Within r2SCAN molecular dynamics, one impact of a neutral 15 eV Ar atom on bare GaN(10-10) (incident along the normal, on a line that passes 1.79 Å from N at the top and 1.80 Å from Ga 0.3 Å below the top, slab at 0 K) (remark: not checked against measurements; one trajectory, not a mean) is found to have a number of the slab's bonds left broken of 0.00.
Within r2SCAN molecular dynamics, one impact of a neutral 5 eV H atom on rearranged form of amorphous Al2O3 with F (incident along the normal, on a line that passes 1.32 Å from F 0.7 Å above the top and 1.45 Å from Al 0.5 Å below the top, slab at 0 K) (remark: not checked against measurements; one trajectory, not a mean; a learned potential made the glass) is found to have a number of the slab's bonds left broken of 0.00.
Within r2SCAN molecular dynamics, one impact of a neutral 25 eV Ne atom on clean (110) surface of tungsten (impacting along the normal, in-plane distances 0.87 Å from the uppermost W and 0.84 Å from an W 2.1 Å below the top, at 0 K) (remark: not checked against measurements; one trajectory, not a mean) is found to have a number of the slab's bonds left broken of 0.00.
One impact of a neutral 25 eV Ar atom on free monolayer of h-BN (incident along the normal, aimed at a point 0.1 Å from the highest B atom, on a line that passes 0.10 Å from B at the top and 1.38 Å from N at the top, slab at 0 K) was studied in r2SCAN molecular dynamics (remark: not checked against measurements; one trajectory, not a mean), where its number of the slab's bonds left broken equals 0.00.
One impact of a neutral 25 eV He atom on rearranged form of amorphous Si3N4 with F and NH (incident along the normal, aimed at a point 0.1 Å from the highest Si atom, on a line that passes 0.69 Å from F 0.6 Å above the top and 0.10 Å from Si 0.8 Å below the top, slab at 0 K) was studied in r2SCAN molecular dynamics (remark: not checked against measurements; one trajectory, not a mean; a learned potential made the glass), where its number of the slab's bonds left broken (between the atoms that remain, after relaxing) equals 2 and its number of new bonds in the slab (between the atoms that remain, after relaxing) equals 2.
Within r2SCAN molecular dynamics, one impact of a neutral 25 eV H atom on pristine (100) facet of MgO (incident along the normal, on a line that passes 1.09 Å from O at the top and 1.11 Å from Mg at the top, slab at 0 K) (remark: not checked against measurements; the slab is thin for this impact; one trajectory, not a mean) is found to have a number of the slab's bonds left broken of 0.00.
One impact of a neutral 25 eV He atom on (100) surface of silicon, initially bare with p(2×2) buckled dimers, after addition of 13.5 fluorine atoms per square nanometer (θ = 0°, impact point 0.1 Å from the uppermost Si atom, impact parameters 1.30 Å and 1.50 Å to two F atoms at +0.8 Å and +0.6 Å relative to the top, T_s = 0 K) was studied in RPBE molecular dynamics (remark: not checked against measurements; the pseudopotentials make the closest collision's repulsion too low; one trajectory, not a mean), where its number of the slab's bonds left broken equals 0.00.